First-principles data

Calculations on Kr (krypton) [Fm-3m, cubic] (at 8 GPa) with rVV10 (remark: doubtful) yield a m_h* (harmonic average over directions) of 0.905 m0.

With MS1, we obtain for Zn2SnSe4 [I-42m, tetragonal] a m_h* (harmonic average over directions) of 0.416 m0.

With rev-vdW-DF2, we obtain for C6H8Te4 [P1, triclinic] (at 4 GPa) a m_h* (harmonic average over directions) of 0.847 m0.

Calculations on Sn4H8N2S2 [C2/c] (-2% biaxial strain in the (001) plane) with rVV10 yield a m_h* (harmonic average over directions) of 1.879 m0, a strain energy of 1.260 meV per atom and a mean in-plane stress σ_∥ (positive = tensile) of -0.653 GPa.

Calculations on Ba4SnBr10 [I4/m, tetragonal] with r2SCAN meta-GGA yield a m_h* (harmonic average over directions) of 1.825 m0.

With DFT (PBEsol), we obtain for ZrO2 [Pnma] (on the lattice of TiO2) (remark: doubtful) a m_h* (harmonic average over directions) of 2.158 m0.

Calculations on PbMgS2 [P3m1, trigonal] (at 4 GPa) with GLLB-SC yield a m_h* (harmonic average over directions) of 0.641 m0.

Calculations on alpha-oxygen (at 3 GPa) with HISS (remark: doubtful) yield a m_h* (harmonic average over directions) of 3.402 m0.

Calculations on Al2Ti2O7 [C2/c] with TM (remark: doubtful) yield a m_h* (harmonic average over directions) of 3.116 m0.

Calculations on Sr4ZnCdSi4O2S12 [P-4, tetragonal] (+2% uniaxial strain along [100]) with r2SCAN+D3(BJ)-ATM yield a m_h* (harmonic average over directions) of 1.321 m0, a strain energy of 1.871 meV per atom and a uniaxial stress (tension positive) of 1.331 GPa.

Calculations on Be2ZnSSe2 [Cmc21, orthorhombic] with r2SCAN meta-GGA yield a m_h* (harmonic average over directions) of 0.504 m0.

Calculations on Cs2TeO2F4 [I4/mmm, tetragonal] with mBJ (remark: doubtful) yield a m_h* (harmonic average over directions) of 5.896 m0.